compound & symmetry & system & method & result \\
\hline
CaSn$_{3}$Ta$_{4}$O$_{14}$ & R$\bar{3}$m, rhombohedral & - & SevenNet-0 (machine-learned potential) & K$_{0}$ 145 GPa \\
K6MgO4 & P63mc & neutral K-on-Mg antisite, 44-atom cell, from the pure elements & DFT (PBEsol) & defect formation energy 4.70 eV \\
elemental tin (Sn) & P6$_{3}$/mmc, hexagonal & (0001) facet, slab thickness 23.0 Å, H-passivated & DFT (PBE) & nucleus-to-nucleus film thickness excluding hydrogen atoms 20.03 Å; shortest distance between non-H atoms 2.862 Å \\
(001) NaHg surface & Cmcm, orthorhombic & film 10.7 angstroms in thickness & DFT (PBE) & workfunction 2.79 eV \\
Os2Ru2GeSn3 & P1 & - & DFT (PBE) & formation energy referenced to the R3 phases of Ru$_{4}$GeSn$_{3}$ and Os$_{4}$GeSn$_{3}$ -6.534 meV/atom \\
dicalcium stannide (Ca$_{2}$Sn) & P6$_{3}$/mmc, hexagonal & - & DFT (PBE) & atomic volume 30.4 Å3/atom \\
Pb5S4Te & C2/m & (100) surface, 12.4 Å film & PET-OMat-S (machine-learned potential) & specific surface energy 0.31 J m⁻² \\
(100) GeSc$_{2}$Se$_{2}$Te$_{2}$ surface & Imm2, orthorhombic & film 8.6 angstroms in thickness & DFT (r2SCAN) & ionization potential (IP) 4.73 eV \\